DFT results

r²SCAN run on Si vacancy with added 4 H near the interface of nitrided SiO2 on 4H-SiC(11-20), 4H-SiC side, 2.2 Å from interface no. 1 (remark: one site in one model; a nearby site is lower; a lower state of another sort isn't counted; not checked against measurements) finished: binding energy (positive if bound) relative to 4 free H atoms (Fermi level at the CBM of 4H-SiC) = 14.23 eV